Formula; Space group; System; Theory; Remark; Isotropic hyperfine parameter a(⁶⁹Ga) [MHz]; Dipolar hyperfine coupling T(⁶⁹Ga) (A∥ = A_iso + 2T) [MHz]
GaN; -; Mn_Ga-Sn_Ga associate, charge +1, spin 2, about C1 symmetry, nucleus: Ga with 4 N at 1.94 to 1.95 Å, 3.11 Å from the atom with the most spin; PBEsol on HSE06 geometries; the isotropic part lacks core polarization; 18.3; 1.11
zinc-blende GaP; F-43m; Ga on P's site, charge 0, spin 1, about C3v symmetry, nucleus: Ga with 4 P at 2.35 to 2.36 Å, 6.05 Å from the atom with the most spin, mean of 3 alike; r2SCAN on HSE06 geometries; "the ground state is unsure; the isotropic part lacks core polarization; in a test radical the isotropic part was over 25% off the all-electron value"; 11.6; 1.86
GaAs; -; Te_As-V_Ga associate, charge -1, spin 1/2, about Cs symmetry, nucleus: Ga with 4 As at 2.44 to 2.49 Å, 5.95 Å from the atom with the most spin, mean of 2 alike; PBEsol on HSE06 geometries; "sensitive to the k-mesh; the isotropic part lacks core polarization"; 27.5; 5.63
monoclinic Ga2O3; -; In_Ga-Mg_Ga associate, charge 0, spin 1/2, on the Ga site with 6 O at a mean 2.00 Å and the Ga site with 6 O at a mean 2.00 Å, about C1 symmetry, nucleus: Ga with 4 O at 1.81 to 1.91 Å, 1.91 Å from the atom with the most spin; r2SCAN on HSE06 geometries; "the isotropic part lacks core polarization; in a test radical the isotropic part was over 25% off the all-electron value"; -77.1; 1.96
diamond-cubic Ge; Fd-3m; Ga on Ge's site next to S on Ge's site, at the measured lattice, charge 0, spin 1/2, about C3v symmetry, nucleus: Ga with 3 Ge at 2.43 Å and 1 S at 2.52 Å, part of the defect, 4.03 Å from the atom with the most spin; HSE06; "the cell is far too small for this state; sensitive to the k-mesh; the isotropic part lacks core polarization"; 15.4; 2.50
monoclinic ZrO2; P21/c, monoclinic; F_O-Ga_Zr associate, charge -1, spin 1/2, on the O site with 3 Zr at a mean 2.09 Å, about C1 symmetry, nucleus: Ga with 3 O at 1.92 to 2.07 Å, part of the defect and with the most spin; HSE06; "this charge is never the stable one; the isotropic part lacks core polarization"; 7616; 41.8
rutile (TiO2); -; Al_Ti-Ga_Ti associate, charge -1, spin 1/2, about C1 symmetry, nucleus: Ga with 6 O at 1.94 to 2.06 Å, part of the defect, 2.06 Å from the atom with the most spin; DD-PBE0 on HSE06 geometries; "this charge is never the stable one; the isotropic part lacks core polarization"; -52.2; -0.73
α-Al2O3; R-3c, rhombohedral; Ga_Al-V_O associate, charge -1, spin 1/2, about C1 symmetry, nucleus: Ga with 3 O at 1.99 to 2.21 Å, part of the defect and with the most spin; HSE06; the isotropic part lacks core polarization; 620; 114